Simulation summary

At the PBEsol+D3(BJ) level, a two-dimensional (2D) nanosheet of Bi2 S2 Se1 (remark: doubtful) shows an IP of 6.04 eV.

At the HSE06@PBE level, the (11-20) surface of Zn2SSe (R3m) (4.0 Å film) shows an IP of 6.76 eV.

According to LDA, the (10$\bar{1}$0) surface of wurtzite GaSb (P6$_3$mc, #186) (t$_{film}$ = 14.9 Å) has an IP of 4.53 eV. Experiment gives GaSb (F-43m) an ionisation energy of 4.8 eV (photoemission threshold).

At the GGA-PBE level, the (010) surface of PtPdSe4 (P21/c) (5.9 Å film) shows an IP of 5.17 eV.

According to GGA-PBEsol, the (11$\bar{2}$0) surface of Al1 C1 In1 Te1 (R3m, #160) (t$_{film}$ = 5.8 Å) has an IP of 4.73 eV.

At the PBEsol+D3(BJ) level, the (11$\bar{2}$0) surface of Al2 As1 Ga1 P2 (P3m1, #156) (t$_{film}$ = 3.9 Å) shows an IP of 5.65 eV.

At the r²SCAN level, a (110) thin film of Al1 As1 (thickness ≈ 14 Å) shows an IP of 5.61 eV.

According to PBE+D3(BJ), a two-dimensional (2D) nanosheet of Ga1 In3 S1 Se3 (Cm, #8) (layer count 2) (remark: doubtful) has an IP of 5.50 eV.

At the GGA-PBEsol level, the (11$\bar{2}$0) surface of Be1 S1 Se2 Zn2 (P3m1, #156) (t$_{film}$ = 7.6 Å) shows an IP of 5.88 eV.

According to LDA, a two-dimensional (2D) nanosheet of In1 Sb1 Te3 (R3m, #160) (1L) (remark: doubtful) has an IP of 5.07 eV.

At the GGA-PBEsol level, the (001) surface of MgGeO2 (Pnma) (5.0 Å film) shows an IP of 5.98 eV.

At the r²SCAN level, a sheet of Bi2Sb2SeTe2S3 shows an IP of 5.51 eV.

According to GGA-PBE, the (110) surface of Hf1 O4 Si1 (F$\bar{4}$3m, #216) (t$_{film}$ = 5.8 Å) has an IP of 5.38 eV.

At the GGA-PBEsol level, the (010) surface of Hg1 Te6 Zn5 (Cm, #8) (t$_{film}$ = 6.5 Å) shows an IP of 5.15 eV.

According to HSE06@PBE, the (111) surface of Ca1 F2 (Fm$\bar{3}$m, #225) (t$_{film}$ = 6.4 Å) has an IP of 9.81 eV. Measurements on Ca1 F2 (Fm-3m) find an ionisation energy of 11.96 eV (printed as work function, counted from valence band top).

According to HSE, the (11$\bar{2}$0) surface of wurtzite BN (t$_{film}$ = 6.4 Å) has an IP of 7.35 eV.